According to DFT (PBEsol), Al2ScN3 [Imm2] has a volume of 11.7 Å³/atom.
At the DFT (r2SCAN) level, BiAl2Ni3 [P-6m2] shows a volume of 15.6 Å³/atom.
According to BEEF-vdW, Hf4SiC2P [P-6m2] has a volume of 15.4 Å³/atom.
At the DFT (r2SCAN) level, AgRbI2O6 [Pm] shows a volume of 18.5 Å³/atom.